First-principles data

TaPt2Si3, (010) thin film, about 9 Å thick (on the ordered crystal's own axes), with Hf for the outermost Ta
functional: PBEsol
electron work function: 3.95 eV

WB2 (R-3m), (11-20) surface, 4.5 Å film
functional: r²SCAN
electron work function: 5.02 eV

orthorhombic CaAuZn3 (Cmcm, No. 63), (110)-oriented surface, 15.3 Å film
functional: r²SCAN
electron work function: 3.81 eV

hexagonal Hf3Pt2NiAl3 (P-62m, No. 189), (10-10)-oriented surface, 12.2 Å film
functional: HSE06
electron work function: 4.13 eV

ZrTe3, neutral Zr_Te defect (next to 4 Zr) in a sheet, 32-atom cell
functional: EV93
remark: doubtful
electron work function: 4.52 eV

tetragonal YFe2Ge2 (I4/mmm, No. 139), (100)-oriented surface, 7.9 Å film
functional: optB88-vdW
electron work function: 4.11 eV

TiRu6Si5 (Cmmm), (010) surface, 6.2 Å film
functional: HSE06
electron work function: 4.83 eV

monoclinic Ta5Mo (C2/m, No. 12), (100)-oriented surface, 9.8 Å film
functional: MVS
electron work function: 3.69 eV

tetragonal Ta3Ag2 (I4/mmm, No. 139), (110)-oriented surface, 4.7 Å film
functional: r2SCAN+SOC
electron work function: 4.38 eV

orthorhombic TiV5 (Cmmm, No. 65), (100)-oriented surface, 8.6 Å film
functional: HSE06
electron work function: 4.94 eV

CrPd2Au6 (C2/m), (001) surface, 12.1 Å film
functional: r²SCAN
remark: not the ground state
electron work function: 5.10 eV

orthorhombic CoNi2 (Immm, No. 71), (001)-oriented surface, 11.0 Å film
functional: HSE06
remark: doubtful: the cells may be in different spin or electronic states, so their differences needn't come from the stated change
electron work function: 4.07 eV

tetragonal Sc2Cu2In (P4/mbm, No. 127), (100)-oriented surface, 14.3 Å film
functional: PBEsol
electron work function: 3.49 eV

monoclinic CoMnS3 (P21/m, No. 11), (010)-oriented surface, 11.4 Å film
functional: LDA
remark: doubtful
electron work function: 5.40 eV

MoSTe, Re_Mo defect (8-fold site) in a sheet, 1 in 12
functional: r²SCAN
electron work function: 4.23 eV

trigonal La4Au2Ag3 (P-3m1, No. 164), (10-10)-oriented surface, 8.8 Å film
functional: PBEsol
electron work function: 3.15 eV